PW91 predicts that La2NP in R-3m (biaxial ε∥ = -1%, (0001) plane) (remark: doubtful) has a density of states within about 0.2 eV of the Fermi level of 0.142 states/eV per atom.

LDA gives HfCrN2 in P-6m2 (keeping the HfWN2 lattice) (remark: doubtful) a density of states within about 0.2 eV of the Fermi level of 0.408 states/eV per atom and a mean Fermi velocity of 1.539 10⁵ m/s.

optB88-vdW gives TiSe2 in P-3m1 (on the lattice of SnSe2) (remark: doubtful) a density of states within about 0.2 eV of the Fermi level of 0.304 states/eV per atom.

r²SCAN predicts that Y2MnCoO6 in P-6m2 (biaxial ε∥ = -1%, (11-20) plane) (remark: not the ground state; doubtful: the cells may differ in a second way, such as a distortion that only some of them made, so their differences needn't come from the stated change) has a density of states within about 0.2 eV of the Fermi level of 0.115 states/eV per atom, a spin polarisation near the Fermi level of 25.98 % and a largest spin moment on one atom of 3.183 μB.